According to HSE06, AgMgZnAlO4 in Pc has a calculated bandgap of 2.6 eV.

According to r2SCAN, monoclinic NaAgTa2O6 in C2/m has a formation energy from the elements of -2.5 eV atom⁻¹.